NaB(OH)4 (P212121)
functional: HSE06
electronic dielectric constant: 2.23
refractive index n: 1.49
birefringence: 0.026
optical reflectivity at photon energies below Eg: 0.039
electronic polarisability: 5.64 Å³ per formula unit
experiment: NaB(OH)4 (P-1): refractive index = 1.484 (at 589 nm, greatest principal value)

cubic Na3Sb (Fm-3m, no. 225)
functional: HSE06
electronic dielectric constant: 8.36
refractive index n: 2.89
birefringence: 0.000
optical reflectivity at photon energies below Eg: 0.236
electronic polarisability: 17.4 Å³ per formula unit

La3InSe6 (Cmc21, no. 36)
functional: r2SCAN and r2SCAN+rVV10
electronic dielectric constant: 6.69
ionic part of the relative permittivity: 6.86
refractive index n: 2.59
birefringence: 0.093
optical reflectivity at photon energies below Eg: 0.196
electronic polarisability: 46.9 Å³ per formula unit

Sc6WO12 (R-3)
functional: r2SCAN
electronic dielectric constant: 4.82
ionic part of the relative permittivity: 25.3
refractive index n: 2.19
birefringence: 0.051
optical reflectivity at photon energies below Eg: 0.140
electronic polarisability: 28.8 Å³ per formula unit

Li(NH3)I (Cmc21)
functional: r2SCAN and r2SCAN+rVV10
electronic dielectric constant: 2.78
refractive index n: 1.67
birefringence: 0.047
optical reflectivity at photon energies below Eg: 0.063
electronic polarisability: 8.43 Å³ per formula unit
largest ωLO among the polar modes: 3530 cm⁻¹

CdZnSe2 (P3m1)
functional: r2SCAN and r2SCAN+rVV10
electronic dielectric constant: 6.40
ionic part of the relative permittivity: 3.15
refractive index n: 2.53
birefringence: 0.046
optical reflectivity at photon energies below Eg: 0.188
electronic polarisability: 15.5 Å³ per formula unit

SrGa2S4 (Fddd)
functional: r2SCAN
electronic dielectric constant: 4.83
ionic part of the relative permittivity: 3.86
refractive index n: 2.20
birefringence: 0.218
optical reflectivity at photon energies below Eg: 0.140
electronic polarisability: 22.2 Å³ per formula unit

Cu2BeSiSe4 (I-42m, no. 121)
functional: r2SCAN
electronic dielectric constant: 7.90
ionic part of the relative permittivity: 1.94
refractive index n: 2.81
birefringence: 0.145
optical reflectivity at photon energies below Eg: 0.226
electronic polarisability: 26.2 Å³ per formula unit

Ca2Ge3O8 (C2/m, no. 12)
functional: HSE06
electronic dielectric constant: 3.27
refractive index n: 1.81
birefringence: 0.094
optical reflectivity at photon energies below Eg: 0.083
electronic polarisability: 15.5 Å³ per formula unit

CaMnF5 (C2/c)
functional: HSE06
electronic dielectric constant: 2.16
refractive index n: 1.47
birefringence: 0.058
optical reflectivity at photon energies below Eg: 0.036
electronic polarisability: 6.76 Å³ per formula unit

KGdP4O12 (C2/c, no. 15)
functional: HSE06
electronic dielectric constant: 2.55
refractive index n: 1.60
birefringence: 0.011
optical reflectivity at photon energies below Eg: 0.053
electronic polarisability: 19.4 Å³ per formula unit

MgV2O2F6 (P1, no. 1)
functional: HSE06
electronic dielectric constant: 2.65
refractive index n: 1.63
birefringence: 0.282
optical reflectivity at photon energies below Eg: 0.057
electronic polarisability: 12.7 Å³ per formula unit